Within LAK on r2SCAN geometries, an O atom (bonded to 1 In and 2 Ga; 3.34 Å from the defect) at interstitial H (charge -1; as a hydroxyl; nearest metals Ga at 2.5 Å, In at 2.7 Å, In at 2.8 Å, In at 3.2 Å and Ga at 3.2 Å) in non-crystalline In–Ga–Zn oxide with [In]:[Ga]:[Zn] = 1:4:1 (remark: such values missed their lab check; a learned potential made the glass; metals trap two of the electrons, and in HSE06 such forms are almost never as stable as charge +1; the sign means little, as η is near 1) is found to have a quadrupole coupling C_Q of ¹⁷O of 4.70 MHz. interstitial H near the interface of Al2O3 on As-terminated GaAs(001) (7.3 Å into the GaAs from interface 2, the lower As-terminated (001) face of GaAs against Al2O3, bonded to 1 As + 1 Ga at charge +1, bonded to 1 Ga at charge -1) was studied in HSE06 (remark: one site in one model; a metastable level; its depth differs with its charge; this method missed its lab check), where its transition level above valence band of GaAs (0/-1) equals 0.57 eV, its transition level below conduction band of GaAs (0/-1) equals 0.68 eV, its transition level above valence band of amorphous Al2O3 (0/-1) equals 4.26 eV and its transition level below conduction band of amorphous Al2O3 (0/-1) equals 1.18 eV. Within optB88-vdW//rev-vdW-DF2, the reaction NiCp2* → Ni(Cp)* + (Cp)* on Ni/Si-terminated NiSi(111) precovered with 5.2 CH3 per nm² (supercell area of 1.54 nm²) (remark: the same calculation in rev-vdW-DF2 missed its lab check on clean surfaces' barriers; a lower path, on which other bonds change too, may exist; DFT didn't follow the whole path; the saddle is mainly another motion than the bond's breaking) is found to have an activation barrier from the adsorbed reactant of 1.78 eV and an energy of the transition state relative to the gas-phase reactant of 1.22 eV. A Cl atom (bonded to 2 Zr of the surface) of reacted PCl3 (split into Cl2P (on O and Zr) and Cl (on Zr)) on bare, unpassivated (1̄11) surface of the monoclinic polymorph of ZrO₂ (surface coverage 0.75 nm⁻²) was studied in r2SCAN+rVV10 (remark: other products may be lower), where its shortest bond length Cl-Zr (to the surface) equals 2.65 Å, its longest bond length Cl-Zr (to the surface) equals 2.94 Å and its height above the adsorbate-free surface's top heavy atom equals 0.9 Å. Within DLPNO-CCSD(T)/CBS//B3LYP-D4 plus ωB97M-V/SMD solvation, the wet-etch step in which aqueous F⁻ breaks the Si-N bond of the SiBN cluster model SiF₃-NHBH₂ (3 additional explicit water molecules, 1 M etchant, associative mechanism) (remark: this method missed its lab check; the change with temperature is unreliable; ωB97M-V's Si-N barriers are far below those from measured etch rates) is found to have a log10 of the Eyring rate per bond in s⁻¹ (80 °C, 1 mol/L of etchant) of -0.7. An O atom (neighbours Ga at 1.98 Å (which has 4 O), Zn at 1.99 Å (4 O), Zn at 2.01 Å (4 O), Zn at 2.01 Å (4 O); 2.51 Å from the defect) at interstitial H (charge -1; as H on metal; nearest metals Zn at 1.7 Å, Ga at 1.8 Å, Zn at 2.2 Å, Zn at 3.0 Å and Zn at 3.1 Å) in amorphous Ga-Zn oxide (Ga:Zn = 1:5) was studied in r2SCAN (remark: not checked against measurements; a learned potential made the glass; usually not the lowest form at this charge; without the cell's charged background, about 0.2 eV higher per unit of positive charge; with the core hole its sign may differ), where its initial-state O 1s binding-energy shift (relative to its element's mean in the defect-free film) equals 0.19 eV and its initial-state O 1s binding-energy shift (relative to the same atom without the defect) equals -0.38 eV. Within PBEsol ΔSCF on r2SCAN+rVV10 geometries, a surface Zn atom (bonded to 3 O, and to Cl of the adsorbate; 0.1 Å below the adsorbate-free surface's top heavy atom) beside the adsorbed product of the step TiCl3* → TiCl2* + Cl* (earlier: TiCl4 dissociates at its bond to Cl) on ZnO(101̄0) (wurtzite, clean surface) (surface coverage 0.75 nm⁻²) (remark: its lab check passed, but had no case like this; the product may have lower forms) is found to have a core-level Zn 2p3/2 binding-energy shift (relative to the substrate's own line) of 0.91 eV. nitrogen vacancy near the Si₃N₄/GaN(11̄00) interface (3-coordinated site (all Si) in amorphous Si₃N₄, 1.3 Å away from interface 2) was studied in HSE06 (remark: one site in one model), where its net spin moment (charge state -1) equals 0.00 μB and its shortest distance across the vacancy, Si-Si (charge state -1) equals 2.61 Å.